Calculated properties

With ωB97M-V//ωB97X-D3(BJ), we obtain for the gas-phase protolysis MoCl3F2 + HF → MoCl2F3 + HCl an Eckart transmission coefficient for the highest-energy transition state at 100 °C of 1, an Eckart transmission coefficient for the highest-energy transition state at 200 °C of 1, an Eckart transmission coefficient for the highest-energy transition state at 300 °C of 1 and an Eckart transmission coefficient for the highest-energy transition state at 400 °C of 1. With ωB97M-V//ωB97X-D3(BJ), we obtain for the gas-phase abstraction Ru(cod)(CO)3 + NH2 → Ru(cyclo[CH2CH2CHCHCH2CHCHCH])(CO)3 + NH3 (cod: 1,5-cyclooctadiene) an Eckart transmission coefficient for the highest-energy transition state at 100 °C of 3, an Eckart transmission coefficient for the highest-energy transition state at 200 °C of 2, an Eckart transmission coefficient for the highest-energy transition state at 300 °C of 1.6 and an Eckart transmission coefficient for the highest-energy transition state at 400 °C of 1.4. Calculations on the gas-phase protolysis Al(C2H5)I2 + HI → AlI3 + C2H6 with ωB97M-V//ωB97X-D3(BJ) yield an Eckart transmission coefficient for the highest-energy transition state at 100 °C of 1.4, an Eckart transmission coefficient for the highest-energy transition state at 200 °C of 1.2, an Eckart transmission coefficient for the highest-energy transition state at 300 °C of 1.2 and an Eckart transmission coefficient for the highest-energy transition state at 400 °C of 1.1. Calculations on the protonolysis reaction RhCl₃ + CH₃C(O)OH → Rh(CH₃C(O)O)Cl₂ + HCl in the gas phase with ωB97M-V//ωB97X-D3(BJ) yield an Eckart tunnelling factor κ for the highest singlet-path TS at 100 °C of 1, an Eckart tunnelling factor κ for the highest singlet-path TS at 200 °C of 1, an Eckart tunnelling factor κ for the highest singlet-path TS at 300 °C of 1 and an Eckart tunnelling factor κ for the highest singlet-path TS at 400 °C of 1. Calculations on the gas-phase ligand exchange Ti(N(CH3)2)2Cl2 + Al(CH3)3 → Ti(N(CH3)2)2(CH3)Cl + Al(CH3)2Cl with ωB97M-V//ωB97X-D3(BJ) yield an Eckart transmission coefficient for the highest-energy transition state at 100 °C of 1, an Eckart transmission coefficient for the highest-energy transition state at 200 °C of 1, an Eckart transmission coefficient for the highest-energy transition state at 300 °C of 1 and an Eckart transmission coefficient for the highest-energy transition state at 400 °C of 1. With ωB97M-V//ωB97X-D3(BJ), we obtain for HfCl$_4$ + CH$_3$SH → Hf(CH$_3$S)Cl$_3$ + HCl (gas-phase protonolysis) an Eckart transmission coefficient for the highest-energy transition state at 100 °C of 1, an Eckart transmission coefficient for the highest-energy transition state at 200 °C of 1, an Eckart transmission coefficient for the highest-energy transition state at 300 °C of 1 and an Eckart transmission coefficient for the highest-energy transition state at 400 °C of 1. Calculations on InCl$_3$ + HBr → InBrCl$_2$ + HCl (gas-phase protonolysis) with ωB97M-V//ωB97X-D3(BJ) yield an Eckart transmission coefficient for the highest-energy transition state at 100 °C of 1, an Eckart transmission coefficient for the highest-energy transition state at 200 °C of 1, an Eckart transmission coefficient for the highest-energy transition state at 300 °C of 1 and an Eckart transmission coefficient for the highest-energy transition state at 400 °C of 1. Calculations on the gas-phase abstraction V(N(CH3)2)4 + H → V(CH3NCH2)(N(CH3)2)3 + H2 with ωB97M-V//ωB97X-D3(BJ) yield an Eckart transmission coefficient for the highest-energy transition state at 100 °C of 1.9, an Eckart transmission coefficient for the highest-energy transition state at 200 °C of 1.5, an Eckart transmission coefficient for the highest-energy transition state at 300 °C of 1.3 and an Eckart transmission coefficient for the highest-energy transition state at 400 °C of 1.2.